Task: estimate the B3LYP-D4/C-PCM with no outer waters result for aqueous-phase [Fe(C6H5N3)2(H2O)4]3+ (octahedral, sextet, ligand bound by 2 ring N, protonated at ring N ×2; ligand, in any protonation state: benzotriazole).
Answer: maximum harmonic frequency ω_max 3805 cm^-1

Q: What does B3LYP-D4/C-PCM with no outer waters give for [Y(C10H12N2O8)(H2O)2]⁻ dissolved in water (dodecahedral, singlet, ligand bound by 2 amine N and 4 carboxyl O; ligand, in any protonation state: ethylenediaminetetraacetate)?
A: The maximum harmonic frequency ω_max is 3833 cm^-1.

Q: What does B3LYP-D4/C-PCM with no outer waters give for aqueous [Co(C5H7NO4)(H2O)3] (octahedral, quartet, ligand bound by 1 amine N and 2 carboxyl O; ligand, in any protonation state: L-glutamate)?
A: The maximum harmonic frequency ω_max is 3833 cm^-1.

Task: estimate the B3LYP-D4/C-PCM with no outer waters result for [WO3(C3H4O3)]²⁻ dissolved in water (distorted trigonal bipyramidal, singlet, ligand bound by 1 alcohol O and 1 carboxyl O; ligand, in any protonation state: L-lactate).
Answer: maximum harmonic frequency ω_max 3131 cm^-1

Task: estimate the B3LYP-D4/C-PCM with no outer waters result for aqueous-phase [Ni(HO2)(H2O)5]2+ (octahedral, quartet, ligand bound by 1 O, protonated at O; ligand, in any protonation state: peroxide) (remark: a ligand is largely a radical, so the oxidation state is only formal).
Answer: maximum harmonic frequency ω_max 3818 cm^-1

Q: What does B3LYP-D4/C-PCM with no outer waters give for aqueous [Sb(H2PO4)(OH)5]⁻ (octahedral, singlet, ligand bound by 1 phosphoryl O, protonated at phosphoryl O ×2; ligand, in any protonation state: phosphate)?
A: The maximum harmonic frequency ω_max is 3769 cm^-1.

Q: What does B3LYP-D4/C-PCM with no outer waters give for aqueous [Sn(C2H3O2)2(OH)2(H2O)2] (octahedral, singlet, ligand bound by 2 carboxyl O; ligand, in any protonation state: acetate)?
A: The maximum harmonic frequency ω_max is 3784 cm^-1.